Simulation summary

We ran PET-OMAD-S (machine-learned potential) on As1 In6 P5 (space group Pmm2) and found that its lowest optical phonon at the zone centre (negative if imaginary) is 45.12 cm⁻¹, its mean lattice thermal conductivity at 300 K is 30.53 W/(m K) and its mean lattice thermal conductivity at 300 K with a single isotope of each element is 30.66 W/(m K).